Simulation summary

formula  symmetry  method  calculated VBM–CBM gap [eV]
TiAs2O6F2  No. 164  evGW0@r2SCAN  5.39
Mg7P3  P63mc  r2SCAN+SOC  0.00